Relaxed structures from a DFT study of perovskite SrTiO3 with 4 Ba for Sr in 8 formula units; one quasi-random cell, (111) film clamped to the lattice of SrRuO3

They can include metastable forms, forms that only their symmetry keeps from distorting, and reference structures, such as a clean host or a free molecule. Many lattices were held, and may come from another functional. Learned potentials proposed many of the starting structures, and made any amorphous part.

A crystal, started in the perovskite structure (BaSrTi2O6), relaxed in PBEsol while clamped as a (111) film:
{"group": "Cc", "cell": {"a": 11.15, "b": 11.031, "c": 7.847, "beta": 90.92}, "sites": [["Ba", "4a", 0.003, 0.5, 0.4901], ["Ba", "4a", 0.2527, 0.2502, 0.4903], ["O", "4a", 0.0001, 0.2455, 0.9951], ["O", "4a", 0.1204, 0.1219, 0.2449], ["O", "4a", 0.1219, 0.1233, 0.7456], ["O", "4a", 0.125, 0.3724, 0.2424], ["O", "4a", 0.125, 0.3724, 0.7466], ["O", "4a", 0.2446, 0.0025, 0.9951], ["O", "4a", 0.252, 0.4981, 0.9952], ["O", "4a", 0.371, 0.1266, 0.2417], ["O", "4a", 0.3713, 0.1259, 0.7463], ["O", "4a", 0.3744, 0.376, 0.7478], ["O", "4a", 0.3756, 0.3771, 0.2437], ["O", "4a", 0.4966, 0.2537, 0.9952], ["Sr", "4a", 0.0047, 0.0001, 0.4875], ["Sr", "4a", 0.2555, 0.2506, 0.9871], ["Ti", "4a", 0.0063, 0.2473, 0.7368], ["Ti", "4a", 0.0065, 0.2473, 0.236], ["Ti", "4a", 0.2544, 0.0004, 0.2356], ["Ti", "4a", 0.2583, 0.4998, 0.2371]]}

A crystal, started in the perovskite structure (BaSrTi2O6), relaxed in r2SCAN+rVV10 while clamped as a (111) film:
{"group": "Cc", "cell": {"a": 11.173, "b": 11.058, "c": 7.865, "beta": 90.88}, "sites": [["Ba", "4a", 0.0028, 0.5, 0.4902], ["Ba", "4a", 0.2525, 0.2501, 0.4905], ["O", "4a", 0.0006, 0.2453, 0.9952], ["O", "4a", 0.1205, 0.1221, 0.2443], ["O", "4a", 0.1217, 0.1232, 0.7456], ["O", "4a", 0.1253, 0.3721, 0.2418], ["O", "4a", 0.1254, 0.372, 0.7465], ["O", "4a", 0.2446, 0.0025, 0.9953], ["O", "4a", 0.2527, 0.4979, 0.9952], ["O", "4a", 0.3709, 0.1264, 0.2412], ["O", "4a", 0.3712, 0.1259, 0.7463], ["O", "4a", 0.3749, 0.3765, 0.7473], ["O", "4a", 0.3757, 0.3773, 0.2433], ["O", "4a", 0.4967, 0.2541, 0.9953], ["Sr", "4a", 0.0041, 0.0001, 0.4883], ["Sr", "4a", 0.2548, 0.2504, 0.9879], ["Ti", "4a", 0.0062, 0.2471, 0.7368], ["Ti", "4a", 0.0064, 0.2471, 0.2361], ["Ti", "4a", 0.2541, 0.0003, 0.2357], ["Ti", "4a", 0.2584, 0.4998, 0.2372]]}

A crystal, started in the perovskite structure (BaSrTi2O6), relaxed in LDA while clamped as a (111) film:
{"group": "Cc", "cell": {"a": 11.037, "b": 10.93, "c": 7.771, "beta": 90.83}, "sites": [["Ba", "4a", 0.002, 0.5, 0.491], ["Ba", "4a", 0.2518, 0.2501, 0.4911], ["O", "4a", 0.0015, 0.2456, 0.9935], ["O", "4a", 0.1219, 0.1221, 0.2432], ["O", "4a", 0.123, 0.1232, 0.7445], ["O", "4a", 0.1265, 0.3728, 0.7457], ["O", "4a", 0.1266, 0.3728, 0.2411], ["O", "4a", 0.2457, 0.0025, 0.9936], ["O", "4a", 0.2535, 0.4979, 0.9935], ["O", "4a", 0.3723, 0.127, 0.2408], ["O", "4a", 0.3727, 0.1265, 0.7454], ["O", "4a", 0.3761, 0.3763, 0.7459], ["O", "4a", 0.3769, 0.377, 0.2423], ["O", "4a", 0.4977, 0.2539, 0.9935], ["Sr", "4a", 0.0029, 0.0001, 0.4896], ["Sr", "4a", 0.2534, 0.2504, 0.9893], ["Ti", "4a", 0.0037, 0.2473, 0.7392], ["Ti", "4a", 0.0038, 0.2473, 0.2389], ["Ti", "4a", 0.2518, 0.0002, 0.2382], ["Ti", "4a", 0.2556, 0.4999, 0.2398]]}
